Calculated properties

DFT (PBE) gives a substitutional aluminum impurity at the tin site in hafnium tin oxide HfSnO₄ (Cmmm, orthorhombic) (+1.6% (100) epitaxial strain ({110} in tetragonal indexing), dopant fraction 1/4) a unit-cell edge length a of 6.728 Å, a unit-cell parameter b of 7.008 Å, a unit-cell edge length c of 3.274 Å, a ⟨d⟩ from the doped site to its 6 NNs of 2.021 Å and a ΔV_atom/V_atom of -1.189 %.
r2SCAN+D3(BJ) gives a two-dimensional crystal of monoclinic InSe (thickness 1 layer) a cleaving energy of 0.37 J m-2.
HSE06@PBE gives Zr substituting for Hf in monoclinic HfO2 (P21/c) (12.5% Zr) a calculated width of the largest electronic gap close to EF of 5.816 eV and a calculated HOMO-LUMO energy gap ΔEHL of 5.816 eV. As measured, undoped HfO2 (monoclinic, P21/c) has a band gap of 6.0 eV (approximate).
PET-OMat-S (machine-learned potential) gives a neutral carbon vacancy (next to 2 Nb and 3 Ta) in tantalum niobium carbide TaNbC₂ (P6̄m2, hexagonal) (pure-element reservoirs, 32-atom supercell) a formation energy of 1.59 eV.